{"compound": "PdPtSe2S2", "system": "isolated sheet", "method": "GGA-PBE", "ionization energy [eV]": 5.34}
{"compound": "ZrSSe", "system": "isolated sheet", "method": "GGA-PBEsol", "remark": "doubtful", "ionization energy [eV]": 6.60}
{"compound": "PbBr2", "system": "isolated sheet", "method": "HSE06@PBE", "ionization energy [eV]": 7.49}
{"compound": "AuHO2", "system": "isolated sheet, -1.5% uniaxial strain along a shortest lattice vector", "method": "DFT-LDA", "remark": "doubtful", "ionization energy [eV]": 6.21}
{"compound": "HfNI", "system": "isolated sheet", "method": "DFT-LDA", "ionization energy [eV]": 5.05}
{"compound": "Sb3GaSe4Te2", "system": "isolated sheet", "method": "PW91", "remark": "doubtful: the k-points may have missed a band edge, or a crossing of bands", "ionization energy [eV]": 5.14}
{"compound": "GeSb2Te4", "system": "sheet, -1% uniaxial strain along a shortest lattice vector", "method": "PBEsol+SOC", "ionization energy [eV]": 4.91}
{"compound": "Sb2SeTe2", "system": "sheet", "method": "BLYP", "ionization energy [eV]": 5.03}